Simulation summary

Task: estimate the HSE06 hybrid DFT result for OsCd₃Na₃O₈ (R3̄m).
Answer: calculated electronic band gap 0.7 eV